Compound & Symmetry & System & Method & Remark & Result \\
\hline
reaction (Cp)* → cyclo[CCHCHCHCH]* + H* on Ir(111) precovered with 3.9 N per nm² & - & slab area 1.03 × 10⁻¹⁴ cm² per cell & RPBE//rev-vdW-DF2 & not checked against measurements & reaction energy at infinite separation of the adsorbed species 0.51 eV \\
Int2 of Si-Si bond breaking in Si(SiH₃)(OH)₂-SiH₃ by OH⁻ in aqueous solution (cluster model of silicon) & - & no further explicit waters, etchant at 1 mol/L, associative path; at this point: with the bond broken and a new group on the center & ωB97M-V/SMD//B3LYP-D4 & - & IAO net charge q(Si) of the central atom 1.56 e; IAO charge on the leaving Si -0.27 e \\
amorphous In-Ga-Zn oxide (In:Ga:Zn = 1:4:1) & - & O atom (bonded to 1 In and 3 Ga; 3.46 Å from the defect) at an O vacancy (charge +2; the missing O was bonded to 1 In and 2 Ga; nearest metals Ga at 2.6 Å, In at 2.6 Å, Ga at 2.8 Å, Ga at 3.0 Å and Ga at 3.2 Å) & HSE06 on r2SCAN geometries & such values missed their lab check; a learned potential made the glass; the sign means little, as η is near 1 & electric quadrupole coupling constant C_Q of the O-17 nucleus 3.49 MHz \\
hexagonal La₂O₃ & - & N_O-Si_La associate, charge -1, spin 1/2, on the O site with 4 La at a mean 2.39 Å, about C1 symmetry, nucleus: La with 7 O at 2.32 to 2.74 Å, 6.71 Å from the atom with the most spin & DD-PBE0 on HSE06 geometries & this charge is never the stable one; the cell is far too small for this state; the isotropic part lacks core polarization & isotropic HFCC for lanthanum-139 23.6 MHz; axial component T of the ¹³⁹La A-tensor (A∥ = a_iso + 2T) -0.39 MHz \\
Ta segregated to the Rh(111)/Ru(0001) coherent interface & - & one solute atom per 0.75 nm², with Ru strained -0.6% and -0.6% to fit a 1:1 surface-cell match at 0° rotation & r²SCAN & not checked against measurements; an idealized interface, with no sites tried inside the Ru & segregation energy at the preferred site with respect to the substitutional position in bulk Rh (negative = exothermic) 0.18 eV \\
W2C & P-31m & Pt migration by the vacancy mechanism, on W's site, paired with a vacancy of W & optB86b-vdW on r2SCAN geometries & the same calculation in r2SCAN missed its lab check & activation energy of diffusion at a fixed vacancy concentration 2.54 eV \\
HfO₄Si & I4₁/amd, no. 141 & Be_Hf & DD-RSH-CAM & a charge may not be stable & ZPL energy for electron capture by the -1 charge state 6.16 eV; structural relaxation energy after a defect of charge -1 captures an electron 1.63 eV; mean phonon energy ħω for electron capture at q = -1 85 meV; S (Huang–Rhys, lower bound) for e⁻ capture at q = -1 19.3; classical barrier for nonradiative electron capture in the -1 charge state 3.15 eV; free-to-bound emission peak (radiative electron capture, initial q = -1) 4.53 eV \\
La_Mo in free-standing monolayer 2H-MoSe₂ & - & - & HSE & a further charge may be stable & highest stable charge state 0.00 e; lowest thermodynamically stable charge state -2 e \\
amorphous In-Ga-Zn oxide (In:Ga:Zn = 2:1:3) & - & In atom (with a share of the trapped electrons; neighbours O at 2.20, 2.28 and 2.45 Å; H at 2.43 Å; nearest metal Zn at 3.08 Å; 1.79 Å from the defect) at an O vacancy holding one H (charge -1; as H on metal; the missing O was bonded to 2 In, 1 Ga and 1 Zn; nearest metals In at 1.8 Å, In at 2.2 Å, Ga at 2.4 Å, Zn at 2.8 Å and Zn at 3.4 Å) & HSE06 ΔSCF on r2SCAN geometries & not checked against measurements; a learned potential made the glass; it may ionize in a larger cell; metals trap two of the electrons, and in HSE06 such forms are almost never as stable as charge +1; includes a lasting rearrangement of the glass; without the cell's charged background, about 0.2 eV higher per unit of positive charge & In 3d core-level shift (CLS) from the mean In binding energy in the pristine film -0.52 eV \\
aqueous conversion of [Sb(O2)(OH)5]²⁻ (octahedral, singlet, ligand bound by 1 O) to [SbO(HO2)(OH)4]²⁻ (octahedral, singlet, ligand bound by 1 O, protonated at O) & - & balanced by liquid water; ligand, in any protonation state: peroxide & LC-ωPBE-D3(BJ)/SMD//B3LYP-D4 with no outer waters & not checked against measurements & standard-state Gibbs free energy change (25 °C) -1.1 kJ/mol \\
amorphous multicomponent oxide with In, Ga and Zn cations in a mole ratio of 1:3:2 & - & O atom (bonded to 2 Ga and 1 Zn; 2.64 Å from the defect) at an O vacancy with one H 3.8 Å away (charge -1; as H on metal; the missing O was bonded to 3 Ga; the metals nearest to the vacant site are Ga at 1.4 Å, In at 2.1 Å, Zn at 2.4 Å, Ga at 3.3 Å and Ga at 3.4 Å) & r²SCAN & such values missed their lab check; a learned potential made the glass; metals trap two of the electrons, and in HSE06 such forms are almost never as stable as charge +1 & electric quadrupole coupling constant C_Q of the O-17 nucleus 4.74 MHz; asymmetry ηQ of the quadrupole coupling tensor 0.30 \\
Si2H6 adsorbed on fluorinated β-Ga2O3(010), with 2.9 terminal F and 8.7 bridging F per nm² & - & coverage 0.73 per nm², intact & ωB97M-V//r2SCAN+rVV10 & not checked against measurements; the surface is metastable, as it has a lower form; at best metastable, as a reacted form is lower in r2SCAN+rVV10 & electronic adsorption energy ΔE_ads, exothermic negative -0.88 eV \\
polar Pca2₁ phase of ZrO₂ with 6.25 cat.% Ba and compensating vacancies on 3.12% of O sites & - & coherent with the (001) plane of the polar phase at -2% biaxial strain, in its own most stable orientation, one SQS supercell (Zr₃₀Ba₂O₆₂) & GGA-PBEsol & not checked against measurements & shortest pseudocubic lattice parameter 4.948 Å; second-longest pseudocubic lattice parameter 5.193 Å; long-axis lattice parameter of the pseudocubic cell 5.321 Å \\
amorphous multicomponent oxide with In, Ga and Zn cations in a mole ratio of 2:3:1 & - & Ga atom (bonded to 5 O; 3.20 Å from the defect) at interstitial H (charge -1; as a hydroxyl; nearest metals Ga at 2.4 Å, Zn at 2.6 Å, In at 2.8 Å, Ga at 3.0 Å and Ga at 3.1 Å) & r²SCAN & such values missed their lab check; a learned potential made the glass; metals trap two of the electrons, and in HSE06 such forms are almost never as stable as charge +1; includes a lasting rearrangement of the glass & C_Q (e²qQ/h) of ⁷¹Ga 18.3 MHz; asymmetry ηQ of the quadrupole coupling tensor 0.76 \\
TiO₂ (rutile phase, 16-f.u. supercell, 1 Ti replaced with C) & - & stress-free, space group Cm, the ideal rutile cell's axes a ≤ b & PBEsol on r2SCAN+rVV10 geometries & not checked against measurements & mean Born effective charge Z*aa of O -2.82 e; mean Born effective charge Z*bb of O -2.81 e; ⟨Z*cc⟩ of O -3.45 e \\
clean InAs(001) β2(2×4) & - & reaction H2O(g) → OH* + H* (dissociative adsorption) at the two atoms of one dimer (bare As and bare As), outermost-layer dimer, 2.96 nm² slab cell & r2SCAN+rVV10 & - & ZPE correction to the transition state energy, referenced to the separated reactants -0.09 eV; zero-point vibrational energy (ZPVE) correction to the reaction energy of the product relative to the separated reactants -0.04 eV \\
Nb4N3 & I4/mmm & interstitial Cl, under 1 bar each of HCl and H2, if no compound forms & RPBE on rescaled r2SCAN geometries & not checked against measurements & common logarithm of the equilibrium Cl-to-host atom ratio in solid solution at 100 °C -60.2; common logarithm of the equilibrium Cl-to-host atom ratio in solid solution at 400 °C -36.0; common logarithm of the equilibrium Cl-to-host atom ratio in solid solution at 800 °C -24.8 \\
hydroxylated α-Al2O3(0001), with 15.3 bridging OH per nm² & - & Cl atom (in ClZr; bonded to Zr) of the adsorbed product of the step O-H* + (O)2ZrCl2* → (O)3ZrCl* + HCl (earlier: ZrCl4 binds at O-H and loses Cl as HCl, then the grafted group loses Cl as HCl to another O-H), coverage 0.73 per nm² & HSE06 ΔSCF on r2SCAN+rVV10 geometries & not checked against measurements; the product may have lower forms & Cl 2p3/2 binding energy shift relative to Cl bonded to Zr in gas-phase ZrCl₄ -3.13 eV \\
BeTe & F-43m, no. 216 & (111) surface plane, slab thickness 19.6 Å, surface cell 1×1, ions relaxed, plane spacing d = 2.45 Å at the cut, as-cut terminations Be and Te & r²SCAN & may depend on the slab's thickness & work function Φ (on the side cut with Be outermost) 3.12 eV; work function Φ (on the side cut with Te outermost) 6.58 eV \\
thermal atomic layer deposition of TiSi on Si-terminated TiSi(210) (cell setting b < c < a) using Ti(N(CH₃)₂)4 followed by SiH₃N(CH₃)₂ & - & doses: 10 Pa for 2 s then 100 Pa for 10 s, with 5 s purges & a mean-field microkinetic model on optB88-vdW//rev-vdW-DF2 (worse than guessing on published processes) & this model missed its lab check; growth from the precursor alone may be false; the model has no sink for the precursor's carbon, so any that stays limits growth; saturation is unsure, as dense layers rebuild the surface; no growth of TiSi, with solid C favoured; that may be false, as this functional puts deposition too far uphill; the precursor alone deposits more if its residues can form a compound & net areal density of Si atoms added per cycle at 300 °C 0.0062 atoms/nm²; net areal density of Ti atoms added per cycle at 300 °C 0.00 atoms/nm²; net areal density of Si atoms added per cycle at 400 °C 0.00 atoms/nm²; net areal density of Ti atoms added per cycle at 400 °C 0.00 atoms/nm² \\
gaseous SnMe(OMe)2 & - & name: dimethoxo(methyl)tin & G0W0@ωB97X-D3(BJ)//ωB97X-D3(BJ) & not checked against measurements & binding energy of the occupied level numbered 1 from the HOMO, degenerate sets counted once 8.2 eV; binding energy of the occupied level numbered 2 from the HOMO, degenerate sets counted once 10.0 eV; binding energy of the occupied level numbered 3 from the HOMO, degenerate sets counted once 10.3 eV; binding energy of the occupied level numbered 4 from the HOMO, degenerate sets counted once 10.6 eV; binding energy of the occupied level numbered 5 from the HOMO, degenerate sets counted once 10.9 eV; binding energy of the occupied level numbered 6 from the HOMO, degenerate sets counted once 11.3 eV \\
ZrSSe(S-Zr-Se)/ZrS₂ in AbC CbA stacking, ZrSSe on top and its atoms listed from the bottom & - & stacking written from the bottom layer up, anion sites capitalized, lattice mismatch fully accommodated by strain & optB86b-vdW & not checked against measurements; sensitive to the choice of valence shells & E − E(AbC AcB) 59.96 meV per unit cell; interlayer spacing d (between the facing atomic planes) 3.448 Å \\
bare wurtzite ZnO(10-10) & - & ordered monolayer of the amine C4H11N (R-NH2 → RNH2*, R = butyl) & BEEF-vdW on rev-vdW-DF2 geometries & not checked against measurements; a small difference, which magnifies errors & energy change per molecule added on taking the packing density from 2.98 to 3.98 per nm² (negative if energy is released) -0.9 eV; energy change per molecule added on taking the packing density from 3.98 to 4.47 per nm² (negative if energy is released) -0.4 eV \\
h-BN & - & Be_B-Va_B associate, at the measured lattice, charge -1, spin 1/2, about C1 symmetry, nucleus: N with 2 B at 1.39 to 1.41 Å, with the most spin & PBEsol on HSE06 geometries & - & isotropic hyperfine parameter A_iso of ¹⁴N 51.9 MHz; ¹⁴N anisotropic hyperfine constant b (A∥ = a + 2b) 36.4 MHz; quadrupolar coupling constant CQ for nitrogen-14 3.94 MHz; ∫(ρ↑ − ρ↓) dV over the atom's Voronoi cell 0.740 electrons \\